{"formula": "GaP", "case": "Cr_{Ga}", "xc": "DFT-r2SCAN", "nearest-neighbour distance d_NN of Cr (neighbour: P), charge +1 [angstrom]": 2.33, "Cr off-site displacement, q = +1 [angstrom]": 0.08, "nearest-neighbour distance d_NN of Cr (neighbour: P), charge 0 [angstrom]": 2.35, "Cr off-site displacement, q = 0 [angstrom]": 0.06, "nearest-neighbour distance d_NN of Cr (neighbour: P), charge -1 [angstrom]": 2.36, "Cr off-site displacement, q = -1 [angstrom]": 0.01}